First-principles data

Crystal	Space group	Functional	Shear modulus [GPa]	Young's modulus [GPa]	expt.
LiCdZn$_{7}$GaSe$_{8}$S$_{2}$	P2/m, no. 10	r2SCAN+rVV10	21	55	-
CsZr6O6N3	P-31m	r²SCAN	36	93	-
ZrRhIr$_{2}$Au$_{2}$	C2/m, no. 12	DFT-LDA	85	230	-
LiMgTiTaO6	R3	r²SCAN	84	214	-
Zn$_{5}$OS$_{4}$	Cmc2$_{1}$, no. 36	r²SCAN	35	93	-
CaZr$_{2}$C$_{2}$O	P4/nmm, no. 129	r²SCAN	134	321	-
SrEr2Te4	P2/m	r2SCAN+rVV10	23	57	-
SrIr$_{2}$BeB	Fdd2, no. 43	r²SCAN	53	141	-
ordered In$_{0.5}$Al$_{0.5}$F$_{3}$	R$\bar{3}$, no. 148	r²SCAN	38	80	-
Cs$_{4}$Ti$_{3}$Cl$_{10}$	Cmce, no. 64	r2SCAN+U	9	23	-
La$_{3}$Ge$_{2}$	R$\bar{3}$, no. 148	r²SCAN	26	68	-
Mo$_{36}$N$_{19}$	Cm, no. 8	r²SCAN	149	386	-
ordered In$_{0.25}$Ga$_{0.75}$Sb	P$\bar{4}$3m, no. 215	r2SCAN+rVV10	30	77	-
Ir	Fm-3m	r²SCAN	221	552	Ir (fcc, Fm-3m): shear modulus = 210 GPa (293 K), Young's modulus = 524 GPa
BaYGaTaN3	Cmcm	r²SCAN	50	129	-
NiPtSi	Pnma, no. 62	r²SCAN	63	173	-
(AsH$_{3}$)(As$_{4}$S$_{4}$)	P1, no. 1	r2SCAN+rVV10	4	11	-
CaV$_{3}$O$_{4}$	Cmmm, no. 65	r2SCAN+U	98	245	-
Pb$_{2}$As$_{2}$O$_{7}$ (lead pyroarsenate)	Imma, no. 74	r²SCAN	87	221	-
Na$_{2}$Th$_{2}$Ir$_{5}$Si$_{5}$	P4/nmm, no. 129	r²SCAN	43	107	-
Mg3In4Se9	C2	r2SCAN+rVV10	16	42	-
Pt$_{3}$Cd$_{7}$	Imm2, no. 44	r²SCAN	29	79	-
Y8ThC2N4F6	Cm	r²SCAN	79	198	-
Cu$_{2}$ZnO$_{4}$	I4$_{1}$/amd, no. 141	r2SCAN+U	40	106	-
K$_{2}$Ti(OH)$_{6}$	R$\bar{3}$, no. 148	r2SCAN+rVV10	22	57	-
SrLa2O4	Pnma	r²SCAN	43	112	-
PrRhS$_{3}$	Cmcm, no. 63	r²SCAN	57	145	-
Hf$_{3}$V$_{2}$N$_{6}$	R$\bar{3}$m, no. 166	GGA-PBEsol	110	287	-
Y$_{4}$N$_{2}$Po$_{3}$	C2/m, no. 12	r²SCAN	18	45	-
Bi(HSeO$_{3}$)(SeO$_{3}$)	Cc, no. 9	r2SCAN+rVV10	17	43	-
LiFePt$_{2}$	P4/mmm, no. 123	r²SCAN	56	146	-
Os3As2S4	P21	r²SCAN	121	296	-